First-principles data

Al<sub>2</sub>CaSe<sub>4</sub> (Cccm, No. 66) was studied in SOGGA11-X, where its computed energy gap equals 5.58 eV. BaHInSn (P3m1, No. 156) was studied in PBE0+SOC, where its cell volume per atom equals 26.6 Å³ per atom. Within PBEsol, HgPb<sub>3</sub>Te<sub>4</sub> (Cmmm, No. 65) is found to have a lowest optical phonon frequency at Γ (imaginary shown as negative) of 15.03 cm⁻¹. Cl<sub>2</sub>SSr<sub>2</sub> (R-3m, No. 166) was studied in rev-vdW-DF2 (remark: without LO-TO splitting), where its highest optical phonon frequency at Γ equals 235 cm⁻¹. SSi<sub>2</sub>Te<sub>3</sub> (Cm, No. 8) was studied in HSE06+D3 (remark: doubtful: it relaxed to a cell whose proportions differ from the given one's by over 8%), where its cell volume per atom equals 35.1 Å³ per atom. Within LDA, AlGa<sub>3</sub>Sb<sub>4</sub> (Pmm2, No. 25) is found to have a computed minimum direct band gap of 0.160 eV. Within r²SCAN0, GaAl3PAs3 (Cm) is found to have a computed energy gap of 2.94 eV. Nb4CN3 (P-3m1) was studied in LDA (remark: doubtful: it includes the strain energy of another functional's geometry), where its formation energy equals -1.33 eV per atom. Within r2SCAN, I<sub>5</sub>K<sub>3</sub>Li<sub>2</sub> (Imm2, No. 44) (remark: doubtful) is found to have an orientationally averaged effective hole mass (harmonic average) of 1.592 m₀. MoSTe (C2/m) was studied in rVV10 (remark: without LO-TO splitting), where its highest optical phonon frequency at Γ equals 344 cm⁻¹. Within r2SCAN, AgGaSnS4 (I-4) (remark: without LO-TO splitting) is found to have a highest optical phonon frequency at Γ of 354 cm⁻¹. Sc6Sn2C (Fm-3m) was studied in LDA, where its cell volume per atom equals 19.2 Å³ per atom.